According to DFT-r2SCAN, the F-H pair (F on Cu's site and interstitial H) in Cu (Fm-3m) (108-site supercell, 2.76 Å apart, sharing 3 host neighbours, H beside 6 Cu) (remark: not checked against measurements) has a binding energy (positive for attraction) of 0.069 eV. According to rev-vdW-DF2, BuNH2 adsorbed on bare θ-TaN(0001), ending in Ta (adsorbed as the whole molecule, 1.12 per square nanometre) (remark: the same calculation in r2SCAN+rVV10 missed its lab check; the surface is metastable, as it has a lower form) has an E_slab+ads − E_slab − E_ads,free of -1.57 eV. According to B2GP-PLYP-D3(BJ)//ωB97X-D3(BJ), the gas-phase electron-impact dissociative ionization HCO + e⁻ → O⁺ + CH + 2e⁻ (remark: not checked against measurements) has a thermochemical onset at 0 K of 21.90 eV. According to DFT-r2SCAN, a freestanding 0.64-nm-thick (110)-oriented thin film of cubic intermetallic IrAl (Pm3̄m, No. 221) (3-layer slab at 300 K, current in the [001] direction) (remark: not checked against measurements) has a ballistic electrical conductance per unit width with a rigid -0.2 eV shift of the Fermi level of 8.70 G₀/nm, a ballistic electrical conductance per unit width with a rigid -0.1 eV shift of the Fermi level of 8.82 G₀/nm, a ballistic electrical conductance per unit width with a rigid +0.1 eV shift of the Fermi level of 8.34 G₀/nm and a ballistic electrical conductance per unit width with a rigid +0.2 eV shift of the Fermi level of 8.01 G₀/nm. According to ωB97M-V//ωB97X-D3(BJ), the gas-phase dissociation SiMe2(NHtBu)⁻ → SiMe2 + NHtBu⁻ (remark: not checked against measurements) has a 0 K dissociation energy of 3.25 eV. According to B2GP-PLYP-D3(BJ)//ωB97X-D3(BJ), gaseous GaCl3(AsH3) (name: (arsine)trichlorogallium) (remark: not checked against measurements; DFT may falsely share the charge between the ion's pieces) has an adiabatic ionisation potential (AIP) for forming the cation as weakly bound fragments of 9.65 eV. According to r2SCAN+rVV10, one H2O molecule in non-crystalline InGaZnO₄ (saddle-point configuration at one amorphous cell's bottleneck, nearest atom 1.65 Å from the bottleneck center in the gas-free matrix, minimum penetrant–matrix distance H–O 1.35 Å) (remark: a learned potential made the glass; bonds of the glass change; for the intact gas, which may also react with the glass; the gas reacts beyond the saddle) has an ω_harm of the guest (7th highest mode, fixed host) of 610 cm-1 and an ω_harm of the guest (8th highest mode, fixed host) of 370 cm-1. At the r2SCAN+rVV10 level, a free-standing HfO₂ slab (parent phase: non-polar orthorhombic Pbcn, orientation: (100), cation layers: 6) (hkl relative to a 4.9 Å × 5.7 Å × 5.2 Å cell, unpassivated) (remark: not checked against measurements) shows a distance between cation planes 1 and 2, counting inward from the surface (average of top and bottom faces) of 2.433 Å, a distance between cation planes 2 and 3, counting inward from the surface (average of top and bottom faces) of 2.454 Å and a distance between cation planes 3 and 4, counting inward from the surface (average of top and bottom faces) of 2.447 Å. According to BEEF-vdW on rescaled rev-vdW-DF2 geometries, a stepped Rh(211) slab with one Ta-for-Rh substitution in its topmost atomic plane (remark: the same calculation in rev-vdW-DF2 missed its lab check on pure metals) has a formation energy of substitutional Ta on the Rh site (referenced to the elemental solids) of -1.18 eV and an impurity segregation energy, E(this site) − E(same site type 4.5 Å deep) of 0.71 eV. According to harmonic transition-state theory on RPBE//rev-vdW-DF2, tmm ligand loss from Ru(tmm)(CO)₂* to give Ru(CO)₂* and tmm* on Ru(101̄5) (tmm: trimethylenemethane) (remark: the saddle is mainly another motion than the bond's breaking) has a log10 k_fwd (s⁻¹) at 200 °C of 10.2, a log10 k_fwd (s⁻¹) at 300 °C of 10.7, a log10 k_fwd (s⁻¹) at 400 °C of 11.0 and a log10 of the site-normalized backward rate constant in s⁻¹ at unit coverages, 300 °C of 6.2. According to PBE0-D3(BJ)//ωB97X-D3(BJ), the gas-phase dissociative electron attachment e⁻ + InMe2(NMe2) → InMe2⁻ + NMe2 (remark: not checked against measurements) has a thermochemical onset at 0 K of 1.38 eV. According to DFT-PBEsol, t-ZrO₂ (P42/nmc) (ε_xx = ε_yy = -1% referred to the polar phase's (111) plane, this phase's own lowest-energy orientation) (remark: the same calculation in r2SCAN+rVV10 missed its lab check) has a ΔE vs. polar Pca21 film of 21.8 meV per formula unit. According to optB88-vdW//r2SCAN+rVV10, Mo(C6H6)2 adsorbed on a-Si₃N₄ slab terminated by NH₂ (4.3 nm⁻²) and NH (4.3 nm⁻²) (slab cell with a surface area of 1.16 nm²) (remark: not checked against measurements; a structure isn't fully relaxed; one patch of a glass that a learned potential made; the slab has a lower form) has an adsorption energy for molecular (undissociated) adsorption, negative if favourable of -0.92 eV. At the ωB97M-V//ωB97X-D3(BJ) level, gaseous SbCl2(NMe2) (name: dichloro(dimethylamido)antimony) shows a positive-ion energy change on relaxing from the neutral's geometry of -0.64 eV. According to ωB97M-V//ωB97X-D3(BJ), the gas-phase dissociation ZrCp2Me2 → ZrCp2Me + CH3 (remark: not checked against measurements) has a D_0 of 2.64 eV. At the B2GP-PLYP-D3(BJ)//ωB97X-D3(BJ) level, the gas-phase dissociative ionization e⁻ + MoCpCl(CO)3 → MoCp(CO)3⁺ + Cl + 2 e⁻ (remark: not checked against measurements) shows a thermochemical onset at 0 K of 10.47 eV.